Calculated properties

Crystal & Case & Functional & Remark & Result \\
\hline
α-cristobalite SiO2(101) with 4.9 NH2 per nm² & RuO4 adsorbed, 1.63 nm² cell & HSE06-D3(BJ)//r2SCAN+rVV10 & not checked against measurements; the slab has a lower form; the surface is metastable, as it has a lower form & molecular adsorption energy (negative if bound) -0.46 eV \\
interstitial O in the Nb(110) subsurface & 1.6 O atoms/nm², lowest-energy site 2.15–4.3 Å below the surface & RPBE on rescaled rev-vdW-DF2 geometries & the same calculation in rev-vdW-DF2 missed its lab check on pure metals & absorption energy (O taken from gaseous H2O minus H2, negative if exothermic) -1.06 eV; energy relative to O on the surface 1.08 eV \\